Computed values

perovskite phase of PbTiO₃, (001) film at 0% biaxial strain, space group Amm2 / r²SCAN+rVV10 (remark: not checked against measurements) / CN_eff(Ti) 5.1 / largest Ti displacement magnitude u_max from ideal positions 0.25 angstrom / largest O displacement magnitude u_max from ideal positions 0.02 angstrom
monoclinic (P21/c) ZrO2 with Ti on 12.5% of the cation sites, clamped to the polar phase's (111) plane at 0% biaxial strain, in its own lowest orientation, one quasi-random Zr28Ti4O64 cell / r²SCAN+rVV10 (remark: the monoclinic phase is strongly distorted) / CN_eff(Ti) 5.3 / mean bond length at Ti sites 1.965 angstrom / CN_eff(Zr) 6.2 / mean bond length at Zr sites 2.123 angstrom / CN_eff(O) 3.1 / mean bond length at O sites 2.101 angstrom
Ruddlesden-Popper Sr4Ti3O10 with 1 Hf for Ti in 2 formula units, stress-free, space group C2/m / r²SCAN+rVV10 (remark: not checked against measurements) / CN_eff(Ti) 6 / largest Ti displacement magnitude u_max from ideal positions 0.11 angstrom / average distance from Hf to its bonded neighbors 2.053 angstrom / shortest Hf bond length 2.050 angstrom / CN_eff(Hf) 6 / largest Hf displacement magnitude u_max from ideal positions 0.00 angstrom
Ruddlesden-Popper Sr2TiO4, (001) film clamped to the lattice of SrRuO3, space group I4/mmm / r²SCAN+rVV10 (remark: not checked against measurements) / CN_eff(Ti) 6 / largest Ti displacement magnitude u_max from ideal positions 0.00 angstrom / largest O displacement magnitude u_max from ideal positions 0.04 angstrom